DFT results

Formula  Symmetry  Theory  Calculated E_g^dir [eV]  experimental value
cubic barium metatitanate  Pm-3m  r2SCANh  3.057  band gap 3.41 eV (thermal gap from high-temperature equilibrium conductivity (above 600 C), conductivity minimum vs PO2)
InGaPAs  P3m1  GW (G0W0@PBE)  0.815  -
strontium dioxide (SrO2)  I4/mmm  GW (G0W0@PBE)  5.189  -
BaSrZr2O6  P4/mmm  HSE06@PBE  5.172  -